Crystal  Space group  Case  Theory  K0 [GPa]
Ag3Au3In2  P-6m2, hexagonal  -  PET-OMAD-S (machine-learned potential)  112
HfTiGe2Si2  F222, orthorhombic  periodic 1/1 multilayer  PET-OMat-S (machine-learned potential)  121